Computed values

VB2O4 [P21/c] | r²SCAN+U | formation energy: -2.5 eV/atom
Y$_{2}$ZrN$_{2}$S$_{2}$ [P2$_{1}$/m] | r²SCAN+rVV10 | calculated minimum direct band gap: 1.30 eV
TiIrP [F$\bar{4}$3m] | r2SCAN | density: 9.38 g/cc | energy above the convex hull of competing phases: 68 meV/atom | cohesive energy E$_{c}$: 6.12 eV/atom
Lu3MgZrN5 [Cm], (010) surface | r2SCAN | γ$_{surf}$: 2.6 J/m2
GeTcO4 [I41md], (101) surface | r2SCAN (remark: may be polar) | γ$_{surf}$: 1.4 J/m2
Ni2HfO5 [Cmcm] | r²SCAN+U | formation energy: -1.9 eV/atom
Y$_{2}$RuO$_{6}$ [P2/c] | r²SCAN+rVV10 | density: 5.67 g/cc | energy above the convex hull of competing phases: 29 meV/atom | cohesive energy E$_{c}$: 6.26 eV/atom
Ni$_{14}$O$_{13}$F$_{2}$ [P$\bar{3}$m1] | r²SCAN+U+rVV10 | magnetic moment per atom: 0.0 Bohr magnetons per atom
Zr$_{2}$Fe$_{5}$SnB$_{2}$ [P4/mbm] | r2SCAN | magnetic moment per atom: 0.0 Bohr magnetons per atom
YMnCo$_{2}$B$_{2}$ [P6/mmm] | r2SCAN | modulus of rigidity: 123 GPa | Young's modulus E: 301 GPa
Ni$_{2}$ZnAs$_{2}$ [P$\bar{1}$] | r²SCAN+rVV10 | magnetic moment per atom: 0.0 Bohr magnetons per atom
ZnAl$_{2}$SiO$_{6}$ [P2$_{1}$/c] | r2SCAN | density: 4.23 g/cc | energy above the convex hull of competing phases: 96 meV/atom | cohesive energy E$_{c}$: 5.87 eV/atom